Computed values

Compound	Symmetry	Functional	Result
Y2Ir5GaB2	P4/mbm	r2SCAN meta-GGA	elastic constant (C11) 348 GPa; elastic constant (C12) 161 GPa; elastic constant (C13) 162 GPa; elastic constant (C33) 305 GPa; elastic constant (C44) 106 GPa; elastic constant (C66) 123 GPa
Sn3BiAs4	Cmmm	r²SCAN+rVV10	elastic constant (C11) 125 GPa; elastic constant (C12) 29.6 GPa; elastic constant (C13) 67.2 GPa; elastic constant (C22) 164 GPa; elastic constant (C23) 28.6 GPa; elastic constant (C33) 123 GPa